Computed values

Compound, Case, Functional, Remark, Calculated change in the band gap on doping (between the host-like band edges) [eV]
cubic SrTiO3 (Pm-3m) with H on 2.08% of the O sites (1.0×10²¹ cm⁻³), "periodic array of neutral dopants, at the undoped r2SCAN lattice, no spin-orbit coupling", r2SCAN meta-GGA, the same calculation in HSE06 missed its lab check, 0.151
InAlP2 (P-4m2) with Cd on 6.25% of the Al sites (6.8×10²⁰ cm⁻³), "ordered alloy, periodic array of neutral dopants, at the undoped r2SCAN lattice, no spin-orbit coupling", HSE06 on r2SCAN geometries, this method missed its lab check, -0.042
"ZnO:P (P63mc, [P] = 1.2×10²¹ cm⁻³, 2.78% of Zn sites)", "neutral dopant array, unrelaxed cell (undoped r2SCAN lattice), site symmetry m, SOC off", r2SCAN meta-GGA, "the same calculation in HSE06 missed its lab check; another form is close in energy, and other methods may prefer it", 0.290
rutile GeO2 (P42/mnm) doped with Si on 4.17% of the Ge sites (1.5×10²¹ cm⁻³), "neutral dopants in a periodic supercell, undoped r2SCAN lattice parameters, without SOC", HSE06 on r2SCAN geometries, this method missed its lab check, -0.003
tellurium-doped 2H-MoS2 (P63/mmc) at a doping level of 7.7×10²⁰ atoms/cm³ (2.08% S-site substitution), "periodically doped bulk layered solid, neutral dopants, cell held at the pristine r2SCAN+rVV10 size and shape, no spin-orbit interaction", LAK on r2SCAN+rVV10 geometries, the same calculation in HSE06 missed its lab check, -0.032
rutile GeO2 (P42/mnm) doped with Sb on 4.17% of the Ge sites (1.5×10²¹ cm⁻³), "neutral dopants in a periodic supercell, undoped r2SCAN lattice parameters, without SOC", LAK on r2SCAN geometries, the same calculation in HSE06 missed its lab check, -0.044